Calculated properties

Formula & Symmetry & Functional & States at Fermi level with spin-orbit coupling [per eV per atom] \\
\hline
tetragonal Ca₂NiAl₄Sn₂ & I4/mmm, no. 139 & r2SCAN meta-GGA & 0.34 \\